1. bare Ru(0001) surface, reaction NiCp2 → C10H9Ni* + H* (by C-H scission; NiCp2 = bis(cyclopentadienyl)nickel), supercell area 1.01 nm², p_gas = 10 Pa: transition-state theory on optB88-vdW//r²SCAN+rVV10 (remark: r2SCAN+rVV10 missed its lab check on sticking probabilities; crowded by its periodic images; the adsorbed molecule has a nearly broken bond) Arrhenius activation energy of the reaction from the adsorbed state (250 °C) 0.20 eV, log10 of the rate constant of the reaction from the adsorbed state in s⁻¹ (250 °C) 10.3
2. OH-terminated amorphous TiO2 (4.1 OH nm⁻²), reaction O-H* + Ru(EtCp)2 → O-Ru(EtCp)* + EtCpH (Ru(EtCp)2 = bis(ethylcyclopentadienyl)ruthenium) at a full inhibitor layer of acetic acid (bound by AcOH + OH* → C2H3O2* + H2O; 4.1 per nm²), less one molecule per cell,, supercell area 1.46 nm², p_gas = 10 Pa: transition-state theory on rev-vdW-DF2//r²SCAN+rVV10 (remark: not checked against measurements; an unconfirmed saddle; one patch of a glass that a learned potential made; with estimated vibrations) Arrhenius activation energy of the reaction from the adsorbed state (250 °C) 2.07 eV, log10 of the rate constant of the reaction from the adsorbed state in s⁻¹ (250 °C) -7.2, log10 of the reverse rate constant in s⁻¹ (250 °C) 1.0, log10 of the reaction probability per collision (250 °C) -17.2
3. OH-terminated amorphous SiO2 (4.1 OH nm⁻²), reaction O-H* + Ta(NMe2)5 → O-Ta(NMe2)4* + HNMe2 (Ta(NMe2)5 = pentakis(dimethylamido)tantalum), supercell area 1.45 nm², p_gas = 10 Pa: transition-state theory on HSE06-D3(BJ)//r²SCAN+rVV10 (remark: r2SCAN+rVV10 missed its lab check on sticking probabilities; a lower path may exist; one patch of a glass that a learned potential made; the slab has a lower form) Arrhenius activation energy of the reaction from the adsorbed state (250 °C) 0.00 eV, log10 of the rate constant of the reaction from the adsorbed state in s⁻¹ (250 °C) 12.8, log10 of the reverse rate constant in s⁻¹ (250 °C) 10.0, log10 of the reaction probability per collision (250 °C) 0.0
4. a-Si3N4 with 4.3 NH2/nm² and 4.3 NH/nm², reaction N-H* + MoO2Cl2 → N-MoO2Cl* + HCl at a full inhibitor layer of methanesulfonic acid (bound by MeSO3H + NH2* → CH3SO3* + NH3; 3.4 per nm²), less one molecule per cell,, supercell area 1.16 nm², p_gas = 10 Pa: transition-state theory on HSE06-D3(BJ)//r²SCAN+rVV10 (remark: not checked against measurements; its edge-sharing tetrahedra may be unusually reactive; one patch of a glass that a learned potential made; the slab has a lower form; with estimated vibrations) Arrhenius activation energy of the reaction from the adsorbed state (400 °C) 1.58 eV, log10 of the rate constant of the reaction from the adsorbed state in s⁻¹ (400 °C) 1.4, log10 of the reverse rate constant in s⁻¹ (400 °C) 7.4, log10 of the rate constant of desorption of the gaseous product in s⁻¹ (400 °C) 13.1, log10 of the reaction probability per collision (400 °C) -7.5